DFT results

We ran WC on Hf2TiCu3Ga3 (Amm2) (remark: doubtful: it includes the strain energy of another functional's geometry) and found that its mixing enthalpy with respect to P-62m HfCuGa and P-62m TiCuGa is 4.049 meV/atom.